First-principles data

Formula; Space group; Case; Theory; Result
aluminum nitride; R-3m; neutral aluminum vacancy, under +0.8% of biaxial strain in the (111) plane, 32-atom cell; DFT (PBEsol); maximum atom-resolved spin moment 0.063 μ_B
ordered InP0.5As0.5; P-4m2; neutral phosphorus vacancy, 32-atom cell; revPBE; "calculated maximum gap around the Fermi energy 0.578 eV; calculated HOMO-LUMO energy gap ΔEHL 0.000 eV"
Sc6AlInN8; P2; -; r2SCAN meta-GGA; "crystallographic density Dx 4.827 g cm⁻³; nearest-neighbor distance averaged over all atoms 2.196 Å; unit-cell parameter a 5.472 Å; lattice parameter b 6.349 Å; c-axis lattice parameter 5.496 Å; conventional-cell β 109.3 °"
Ir2Pd2GeSi; P3m1; -; PET-OMAD-S (machine-learned potential); formation enthalpy -0.38 eV per atom